Simulation summary

Task: estimate the a learned potential (on structures that it relaxed and DFT didn't) result for rhombohedral BaTiO<sub>3</sub> (ion: O, by: vacancy, directions: 1).
Answer: vacancy-mediated O migration barrier (MLIP) 0.64 eV